Simulation summary

Be2SnPbAs4 in I-4, No. 82 by PET-OMAD-S (machine-learned potential) => elastic constant C44 42.12 GPa, Poisson's ratio (Hill average) 0.274, longitudinal speed of sound in a polycrystal 4.174 km/s, transverse speed of sound in a polycrystal 2.331 km/s, elastic Debye temperature 274.1 K
RuInF6 in R-3m, No. 166 by PBEsol+SOC (remark: not the ground state) => largest spin moment on one atom 1.988 μB, largest orbital moment on one atom, in size 0.035 μB
ReMo3S8 in Imm2, No. 44 by rVV10 => density of states within about 0.4 eV of the Fermi level 0.285 states/eV per atom
Na3PS4 in Pmn2_1, No. 31 by MS0 (remark: doubtful) => hole mass (harmonic mean over directions) 2.764 m_e
ZnSiP2 in Pna2_1, No. 33, uniaxial strain ∥ [100]: -1.5% by r²SCAN => volume 19 Å³ per atom
Hf3SnS7Se in P3m1, No. 156 by r²SCAN+D3(BJ) => elastic constant C33 35.14 GPa, elastic constant C44 9.91 GPa, Poisson's ratio (Hill average) 0.222
Pd2Cu13 in P-1, No. 2 by GGA-PBEsol => energy of formation 0.0 eV per atom
CaSn4Se5 in R-3m, No. 166 by GGA-PBEsol => energy of formation -0.7 eV per atom